crystal & symmetry & system & functional & remark & result \\
\hline
As1 Ga1 P1 Tl1 & R3m & neutral H interstitial defect ($\mathrm{H_{i}}$), 28-atom cell, from the pure elements & PET-OMAD-S (machine-learned potential) & - & energy of formation 0.6 eV \\
Fe1 S1 Te1 & Pmn2$_{1}$ & - & MACE-MPA-0 (machine-learned potential) & doubtful: it relaxed to a cell whose proportions differ from the given one's by over 8% & average volume per atom 17 Å³ per atom \\
zincblende tin carbide(110) surface & F$\bar{4}$3m & 7.1 Å film, hydrogen-capped & PBE0@PBE & - & ionization energy 5.4 eV \\
YNiAl & P-62m & - & PET-OMat-S (machine-learned potential) & - & average volume per atom 18 Å³ per atom \\
manganese(II,III) oxide & I4$_{1}$/amd & - & revPBE & not the ground state & calculated largest eigenvalue gap in the neighborhood of the Fermi level 0.322 eV; calculated gap between the highest occupied and lowest unoccupied levels 0.322 eV \\
aluminum phosphide & I$\bar{4}$m2 & Al-site Pb ($\mathrm{Pb_{Al}}$), under -0.8% of biaxial strain in the (001) plane, 6.25% Pb & B3LYP & doubtful & net spin magnetisation per cell 0.500 μ_B; largest local magnetic moment (spin contribution) 0.046 μ_B \\
cadmium metaarsenate(11$\bar{2}$0) surface & P$\bar{3}$1m & 9.8 Å film & DFT-PBE & doubtful: it includes the strain energy of another functional's geometry & surface energy 0.9 J m-2 \\
Au1 Cu3 Sn4(10$\bar{1}$0) surface & P$\bar{3}$m1 & 10.8 Å film & PBE+D3(BJ) & - & density of electronic states g(E) within roughly 0.2 eV on either side of the Fermi level 0.459 states/eV per atom \\
Cr1 Hf1 N2 W2(110) surface & P4mm & 8.6 Å film & DFT (LDA) & doubtful & work function Φ 4.1 eV \\
C1 Hg1 O1 Sn1 & R3m & - & DFT-PBE & - & a 3.618 Å; cell parameter along the c axis 18.20 Å; crystal density 8.387 g/cm^3; average nearest-neighbour interatomic distance 2.109 Å; shortest nearest-neighbor distance 2.036 Å \\
Nb1 Pt1 S6 Sn1 & Cm & atomically thin sheet, 1 layer & PBE+D3(BJ) & - & average nearest-neighbour interatomic distance 2.430 Å; vertical distance between the top and bottom atoms 3.100 Å; a 3.501 Å; unit cell dimension b 18.07 Å \\
Cl12 Cs4 Pb3 Sn1 & Im$\bar{3}$m & - & DFT-PBEsol & - & electron effective mass m* 0.23 m_e \\
ordered AlTe$_{0.5}$Se$_{0.5}$ & R3m & - & r2SCAN+rVV10 & - & harmonic mean of the directional hole effective masses 0.357 m_e \\
K1 Pb2 & Fd$\bar{3}$m & - & DFT-r2SCAN & doubtful: the k-mesh, or the interpolation on it, may be too coarse & density of electronic states g(E) within roughly 0.4 eV on either side of the Fermi level 0.364 states/eV per atom \\
Pt1 S2 Se2 Sn1 & P2/m & atomically thin sheet, 1 layer & rev-vdW-DF2 & - & ionization energy 6.2 eV \\
zincblende aluminum antimonide & - & neutral missing Al atom ($\mathrm{v_{Al}}$), 32-atom cell & DFT-PBE & doubtful: the moment doesn't fit the electron count, so bands are partly filled on this k-mesh & net spin magnetisation per cell 1.847 μ_B; largest local magnetic moment (spin contribution) 0.246 μ_B \\